{"formula": "C10H9CdNO8", "sg": "P-1, No. 2", "xc": "r²SCAN+rVV10", "2p orbital population per C atom (occupied states)": 2.4, "VBM-referenced center of mass of the occupied C 2p partial DOS [eV]": -5.40, "2p orbital population per O atom (occupied states)": 4.7, "VBM-referenced center of mass of the occupied O 2p partial DOS [eV]": -2.97}
{"formula": "NbTeS4", "sg": "P-1, No. 2", "xc": "r²SCAN+rVV10", "m_e* [m_0]": 0.91}
{"formula": "Ti4Sb", "sg": "Imma, No. 74", "xc": "r2SCAN", "shear modulus [GPa]": 51.0, "Young's modulus (Y) [GPa]": 133, "Poisson's ratio": 0.31, "crystal density [g/cc]": 5.95, "hydrostatic bulk modulus [GPa]": 114, "universal anisotropy": 1.8}
{"formula": "ordered Ba0.5Sr0.5In2", "sg": "P-6m2, No. 187", "xc": "r2SCAN", "calculated bandgap energy [eV]": 0.00}
{"formula": "CrAlGa2O6", "sg": "R3, No. 146", "xc": "r²SCAN+U", "heat of formation [eV per atom]": -2.51}
{"formula": "Sn2In2La5", "sg": "Cmce, No. 64", "xc": "r2SCAN", "net magnetic moment μ [μB per atom]": 0.17}
{"formula": "Zr2Pt2Ag", "sg": "P4/mbm", "xc": "r2SCAN", "nearest-neighbour Zr–Pt distance [angstrom]": 2.71, "nearest-neighbour Pt–Ag distance [angstrom]": 2.96}
{"formula": "AgTaNbS4", "sg": "P3m1", "xc": "r²SCAN+rVV10", "reflectance at 450 nm [%]": 36, "reflectance at 550 nm [%]": 30, "reflectance at 633 nm [%]": 30, "reflectance at 650 nm [%]": 29}
{"formula": "CrTi2", "sg": "I4/mmm, No. 139", "xc": "r2SCAN", "resistivity–mean free path product along the worst axis [×10⁻¹⁶ Ω m²]": 25.8}
{"formula": "AgCe3S6", "sg": "Cmc21, No. 36", "xc": "HSE06", "size of the largest magnetic moment inside any cerium atomic sphere [μ_B]": 0.69, "size of the largest magnetic moment inside any sulfur atomic sphere [μ_B]": 0.13}
{"formula": "Sc2RuGeSi", "sg": "C2/m", "xc": "r2SCAN", "V/N [Å3/atom]": 17.5}
{"formula": "Ir6RuW", "sg": "P4/mmm, No. 123", "xc": "r2SCAN", "intraband plasma frequency [eV]": 6.41, "r.m.s. Fermi speed [×10⁵ m/s]": 5.21, "ρ·λ [×10⁻¹⁶ Ω m²]": 6.64, "smallest principal plasma frequency [eV]": 6.09, "largest principal plasma frequency [eV]": 6.56, "ρλ along the most favorable axis [×10⁻¹⁶ Ω m²]": 6.52}
{"formula": "K6InO4", "sg": "P63mc", "xc": "r2SCAN", "N(E_F) [per eV per atom]": 0.085}
{"formula": "Mg3Ag2F8", "sg": "C2/m, No. 12", "xc": "r2SCAN", "avg. Bader charge (Ag) [e]": 0.80, "avg. Bader charge (Mg) [e]": 1.79, "avg. Bader charge (F) [e]": -0.87}
{"formula": "Cu2PrSi2", "sg": "I4/mmm, No. 139", "xc": "r2SCAN", "unscreened intraband plasma energy [eV]": 5.25, "position of the lowest plasmon resonance [eV]": 15.48, "total solar absorptance of an opaque surface [%]": 46, "T_vis of a 10 nm film [%]": 27, "spectral width of the hyperbolic regime [eV]": 0.00, "mean interband ε″ (800–2500 nm)": 15}
{"formula": "BaPdSn2Ge", "sg": "I4mm", "xc": "r2SCAN", "elastic tensor component C11 [GPa]": 106, "elastic tensor component C12 [GPa]": 41.3, "elastic tensor component C13 [GPa]": 47.5, "elastic tensor component C33 [GPa]": 107, "elastic tensor component C44 [GPa]": 37.5, "elastic tensor component C66 [GPa]": 32.2}